Calculations on a F substitutional on N in wurtzite BN (1 in 36) with r²SCAN yield a lattice parameter a of 2.546 angstrom, a cell length c of 4.262 angstrom, a ⟨d⟩ from the doped site to its 4 NNs of 1.837 angstrom and a per-atom volume change ΔV/V_0 of 1.424 %.